Calculated properties

Crystal  Space group  Case  Theory  Result  experiment
CaLiBr₃Cl₂  Pnma  gap: HSE06, wavelength: 589, thickness: 500  an independent-particle absorption spectrum (r2SCAN, shifted to HSE06's gap)  calculated blueshift of the optical absorption onset from the electronic band gap 0.03 eV; index of refraction at 589 nm 2.38; Δn(589 nm) 1.631  -
Ga₂Mg₃Te₄  I4₁/amd  -  an independent-particle absorption spectrum (r2SCAN+rVV10, shifted to HSE06's gap)  calculated blueshift of the optical absorption onset from the electronic band gap 0.57 eV; Δn(589 nm) 0.110; index of refraction at 589 nm 2.92  -
CuYO₃  Pnma  -  r2SCAN+U  calculated blueshift of the optical absorption onset from the electronic band gap 0.16 eV; Δn(589 nm) 0.294; index of refraction at 589 nm 2.16  -
Bi12GeO20  I23  -  an independent-particle absorption spectrum (r2SCAN, shifted to HSE06's gap)  calculated blueshift of the optical absorption onset from the electronic band gap 0.34 eV; Δn(589 nm) 0.000; index of refraction at 589 nm 2.39  refractive index 2.54 (single crystal, at 660 nm)
GaGe₂AsH₂Cl₂  P3m1  -  an independent-particle absorption spectrum (r2SCAN, shifted to HSE06's gap)  calculated blueshift of the optical absorption onset from the electronic band gap 0.00 eV; Δn(589 nm) 0.670; index of refraction at 589 nm 2.59  -
AlGaMg₃Te₄  I-4m2  -  an independent-particle absorption spectrum (r2SCAN+rVV10, shifted to HSE06's gap)  calculated blueshift of the optical absorption onset from the electronic band gap 0.77 eV; Δn(589 nm) 0.013; index of refraction at 589 nm 2.80  -
In4GaAl3Te8I4Br4  P3m1  -  an independent-particle absorption spectrum (r2SCAN+rVV10, shifted to HSE06's gap)  calculated blueshift of the optical absorption onset from the electronic band gap 0.63 eV; Δn(589 nm) 0.137; index of refraction at 589 nm 2.63  -
Bi₂CaNa₄  I-42d  -  an independent-particle absorption spectrum (r2SCAN, shifted to HSE06+D3's gap)  calculated blueshift of the optical absorption onset from the electronic band gap 0.15 eV  -
Ge6S7  Cmcm  -  an independent-particle absorption spectrum (r2SCAN+D4, shifted to HSE06's gap)  calculated blueshift of the optical absorption onset from the electronic band gap 0.09 eV; Δn(589 nm) 0.049; index of refraction at 589 nm 2.60  -
Na2Cu2SeS  P-6m2  -  an independent-particle absorption spectrum (r2SCAN+rVV10, shifted to HSE06's gap)  calculated blueshift of the optical absorption onset from the electronic band gap 0.01 eV; Δn(589 nm) 0.586; index of refraction at 589 nm 2.66  -
Pt₂Fe₂O₇  P-1  gap: G0W0, wavelength: 589, thickness: 500  an independent-particle absorption spectrum (r2SCAN+U, shifted to G0W0's gap)  calculated blueshift of the optical absorption onset from the electronic band gap 0.27 eV; index of refraction at 589 nm 3.02; Δn(589 nm) 0.167  -
KRb₂Te₃  Pbam  -  an independent-particle absorption spectrum (r2SCAN+rVV10, shifted to HSE06's gap)  calculated blueshift of the optical absorption onset from the electronic band gap 0.45 eV; Δn(589 nm) 0.789; index of refraction at 589 nm 2.50  -